Simulation summary

Compound & Space group & Case & Method & Remark & Lowest principal value of the elastic dipole (positive if it expands the crystal) (charge +1, Fermi level at the valence band top) [eV] & Middle principal value of the elastic dipole (positive if it expands the crystal) (charge +1, Fermi level at the valence band top) [eV] & Highest principal value of the elastic dipole (positive if it expands the crystal) (charge +1, Fermi level at the valence band top) [eV] \\
\hline
4H-silicon carbide & #186 & carbon vacancy, in its lowest form at each charge & hybrid DFT (HSE06) & not checked against measurements & -5.8 & -5.7 & 6.0 \\